When BaRuO4 [P21/c] (temperature: 300) is calculated with Boltzmann equation in r²SCAN, the average frequency-normalised phonon broadening at 300 K at the r2SCAN level is 10.4 %.

We ran r²SCAN+rVV10 on YInTeSe [R3m, no. 160] (temperature: 300) and found that its c-axis lattice thermal conductivity at 300 K from the Boltzmann transport equation with r2SCAN is 0.80 W/mK.

We ran DFT-r2SCAN on the CaY₂ReIrH₁₂ (011̄5) surface [R3m, no. 160] (remark: may be polar) and found that its specific surface energy is 0.8 J m⁻².

We ran r²SCAN+U on CaCu₇O₈ [P4₂/m, no. 84] and found that its bulk modulus K is 165 GPa.

We ran DD-RSH-CAM with spin-orbit coupling on CsBa₂SiO₄F [I4/mcm, no. 140] and found that its calculated excess of the smallest direct bandgap over the fundamental bandgap at the DD-RSH-CAM level is 0.02 eV.

We ran r²SCAN+rVV10 on the NaZn₂Cr₂O₁₀H₃ (201) surface [C2/m, no. 12] (NM calculation) (remark: may be polar) and found that its specific surface energy is 0.7 J m⁻².

We ran Boltzmann equation in r²SCAN+rVV10 on CdTe₃ [C2/c, no. 15] (temperature: 300) and found that its κl,avg (300 K, phonon BTE, r2SCAN) is 0.47 W/mK, its minimum principal component of κph(300 K) from the BTE at the r²SCAN level is 0.45 W/mK, its max-to-min anisotropy ratio of the phonon thermal conductivity at 300 K from r²SCAN BTE calculations is 1.10, its mean relative phonon linewidth at 300 K (BTE, r2SCAN) is 3.98 % and its wave-like tunneling fraction of the lattice thermal conductivity at 300 K from the Boltzmann transport equation with r2SCAN is 32.41 %.

When the HfTe₂O₆ (211̄) surface [C2/m, no. 12] is calculated with DFT-r2SCAN (remark: perhaps lowered by a distortion), the specific surface energy is 0.2 J m⁻².

We ran DFT-r2SCAN on Li₃Zn₂Sn₄ [P6₃/mmc, no. 194] and found that its ΔHf is -0.2 eV atom⁻¹.

We ran r²SCAN+rVV10 on the ordered K₂Te₁.₅S₁.₅ (11̄1) surface [P1, no. 1] and found that its specific surface energy is 0.3 J m⁻².

When Ir₃Zn₂Al [P3̄m1, no. 164] (spin-orbit: if heavy) is calculated with the bands' velocities (r²SCAN, with PBEsol's spin-orbit correction), the bare plasma frequency from the r2SCAN functional, after any correction for spin-orbit effects is 6.34 eV.

We ran r²SCAN+rVV10 on Cu₃ZrTeI₅ [Cm, no. 8] and found that its net spin moment is 0.0 Bohr magnetons per atom.

We ran HSEsol on SrSm₂Se₄ [I4̄2d, no. 122] (remark: without LO-TO splitting) and found that its highest optical phonon frequency at Γ is 189 cm^-1.

When CsCuZnTiSe4 [P2] is calculated with HSEsol, the ΔHf is -1.1 eV atom⁻¹.

When Bi3Se4 [R-3m] is calculated with r²SCAN+rVV10, the net spin moment is 0.0 Bohr magnetons per atom.

When TiO2 (rutile, P42/mnm) is measured, the thermal conductivity is 12.6 W/(m K) (single crystal, along c, 313 K). We ran DFT-r2SCAN on TiO₂ [C2/m, no. 12] (temperature: 300) and found that its c-axis lattice thermal conductivity at 300 K from the Boltzmann transport equation with r2SCAN is 8.42 W/mK.